Within DFT-LDA, In3GaP4 [Amm2] (biaxially strained by -1.5% in the (001) plane) is found to have a directional harmonic mean hole mass ⟨1/m_h*⟩⁻¹ of 0.125 m_e, a strain-induced change in total energy of 3.625 meV per atom and an average in-plane stress (tensile positive) of -1.633 GPa.

SnGeO4 [Pnc2] (biaxially strained by -3% in the (001) plane) was studied in DFT (PBEsol) (remark: doubtful), where its directional harmonic mean hole mass ⟨1/m_h*⟩⁻¹ equals 3.305 m_e.

KLiCu2Te2 [P-3m1] was studied in WC, where its directional harmonic mean hole mass ⟨1/m_h*⟩⁻¹ equals 0.249 m_e.

TiSi3C4 [P3m1] was studied in DFT (PBEsol), where its directional harmonic mean hole mass ⟨1/m_h*⟩⁻¹ equals 0.601 m_e.

Within DFT (PBEsol), Mg3SSeTe [Imm2] (remark: doubtful) is found to have a directional harmonic mean hole mass ⟨1/m_h*⟩⁻¹ of 0.706 m_e.

A sheet of GeSe (-1.6% uniaxial strain in its plane, at right angles to a shortest lattice vector) was studied in LAK (remark: doubtful), where its directional harmonic mean hole mass ⟨1/m_h*⟩⁻¹ equals 1.555 m_e.

CdHgZn2S4 [Cm] (biaxially strained by -1% in the (100) plane) was studied in DFT (PBEsol), where its directional harmonic mean hole mass ⟨1/m_h*⟩⁻¹ equals 0.271 m_e, its strain-induced change in total energy equals 1.724 meV per atom and its average in-plane stress (tensile positive) equals -1.131 GPa.

Within DFT (PBE), W3TeO12 [Amm2] (remark: doubtful) is found to have a directional harmonic mean hole mass ⟨1/m_h*⟩⁻¹ of 1.656 m_e.

Mg3CdZn4O8 [Pm] was studied in DFT (PBEsol) (remark: doubtful: the differences between the cells may be largely numerical noise or rounding), where its directional harmonic mean hole mass ⟨1/m_h*⟩⁻¹ equals 0.745 m_e.

Within r2SCAN meta-GGA, ordered inverse spinel Mg2TiO4 (remark: doubtful) is found to have a directional harmonic mean hole mass ⟨1/m_h*⟩⁻¹ of 1.614 m_e.

MgZnO2 [R-3m] (biaxially strained by -2% in the (0001) plane) was studied in WC, where its directional harmonic mean hole mass ⟨1/m_h*⟩⁻¹ equals 1.046 m_e.

β-Si3N4 (biaxially strained by +1% in the (11-20) plane) was studied in DFT-LDA, where its directional harmonic mean hole mass ⟨1/m_h*⟩⁻¹ equals 0.971 m_e.

Pb4SSeTe2 [C2/m] was studied in DFT-LDA (remark: doubtful), where its directional harmonic mean hole mass ⟨1/m_h*⟩⁻¹ equals 0.078 m_e.

InGaAlAs3 [P3m1] was studied in LAK, where its directional harmonic mean hole mass ⟨1/m_h*⟩⁻¹ equals 0.199 m_e.

In2TeSe [R3m] (-4.5% biaxial strain in the (0001) plane) was studied in PBE+D3(BJ), where its directional harmonic mean hole mass ⟨1/m_h*⟩⁻¹ equals 0.273 m_e, its strain-induced change in total energy equals 29.99 meV per atom and its average in-plane stress (tensile positive) equals -3.554 GPa.

Within PBE+D3(BJ), HfZrS4 [C2/m] (biaxially strained by -0.5% in the (100) plane) is found to have a directional harmonic mean hole mass ⟨1/m_h*⟩⁻¹ of 0.630 m_e, a strain-induced change in total energy of 0.629 meV per atom and an average in-plane stress (tensile positive) of -0.844 GPa.

Within DFT (PBEsol), Pb2ZrHfO6 [Pmm2] (-1% biaxial strain in the (001) plane) (remark: doubtful) is found to have a directional harmonic mean hole mass ⟨1/m_h*⟩⁻¹ of 0.538 m_e.

SnPb4SeTe4 [R3m] was studied in DFT (PBEsol) (remark: doubtful), where its directional harmonic mean hole mass ⟨1/m_h*⟩⁻¹ equals 0.095 m_e.

Within PBE+D3(BJ), Cd2ZnTe3 [I-4m2] is found to have a directional harmonic mean hole mass ⟨1/m_h*⟩⁻¹ of 0.164 m_e.

BiSbSeTe2 [C2/m] was studied in r2SCAN+D3(BJ), where its directional harmonic mean hole mass ⟨1/m_h*⟩⁻¹ equals 0.128 m_e.

Pb2BiTaO6 [I4/m] was studied in DFT-LDA, where its directional harmonic mean hole mass ⟨1/m_h*⟩⁻¹ equals 0.441 m_e.

Within DFT (PBE), AlBiFe2O6 [R3] is found to have a directional harmonic mean hole mass ⟨1/m_h*⟩⁻¹ of 1.530 m_e and a maximum atom-resolved spin moment of 3.529 μ_B.

YScTi2O7 [C2] (-2% uniaxial strain parallel to [100]) was studied in DFT (PBEsol) (remark: doubtful), where its directional harmonic mean hole mass ⟨1/m_h*⟩⁻¹ equals 1.536 m_e.

Within DFT (PBEsol), YGa4AlN6 [Cm] is found to have a directional harmonic mean hole mass ⟨1/m_h*⟩⁻¹ of 1.487 m_e.